DFT results

SrPoO3 (P212121), (110) surface by r2SCAN meta-GGA -> surface energy 0.51 J/m2
Zr2KO2N (#186), (20-23) face by r2SCAN meta-GGA (remark: may be polar) -> surface energy 1.36 J/m2
Al7BN8 (#8), (0 1 0) face by r2SCAN+rVV10 -> surface energy 2.96 J/m2
HgZn3Te4 (I-42m), (001) surface by r2SCAN+rVV10 -> surface energy 0.44 J/m2
Mn4Po3Se (#121), (1 1 0) face, spin polarisation off by r2SCAN meta-GGA -> surface energy 0.35 J/m2
In6KSbAs4Te2 (#115), (0 0 1) face by r2SCAN meta-GGA -> surface energy 0.23 J/m2
IrPd3Te4 (#164), (10-14) face by r2SCAN meta-GGA -> surface energy 0.52 J/m2
Hf6Cd4Tl2N3 (C2/m), (001) surface by r2SCAN meta-GGA -> surface energy 0.62 J/m2